Calculated properties

hexagonal La2O3 in P-3m1, F on O's site next to Hf on La's site, in its lowest form at each charge by HSE06 (remark: the supercell may bias an open shell's anisotropy; unreliable, as a carrier is only weakly bound; not checked against measurements) -> thermodynamic transition level ε(+2/+1) relative to the valence band maximum at a hydrostatic volumetric strain of -1.5% 4.731 eV, thermodynamic transition level ε(+2/+1) relative to the valence band maximum at a hydrostatic volumetric strain of +1.5% 4.652 eV, CTL (+2/+1) referenced to the valence band edge, -2% in-plane biaxial strain on (001) 4.723 eV, CTL (+2/+1) referenced to the valence band edge, +2% in-plane biaxial strain on (001) 4.581 eV, thermodynamic transition level (+2/+1) relative to the valence band maximum, uniaxial stress along [100] giving -1% strain, energetically preferred orientation 4.665 eV, thermodynamic transition level (+2/+1) relative to the valence band maximum, uniaxial stress along [100] giving +1% strain, energetically preferred orientation 4.638 eV
reaction Al(EtCp)(CH3)2* → Al(EtCp)(CH3)* + CH3* on Al/Ir-terminated IrAl(110) by harmonic transition-state theory on RPBE//rev-vdW-DF2 (remark: an adsorbate's ring lies on the surface, and has nearly left its metal) -> log10 k_fwd (s⁻¹) at 200 °C 10.0, log10 k_fwd (s⁻¹) at 300 °C 10.5, log10 k_fwd (s⁻¹) at 400 °C 10.9, common logarithm of the rate constant of the back reaction in s⁻¹ per site, at 300 °C and unit coverages 4.8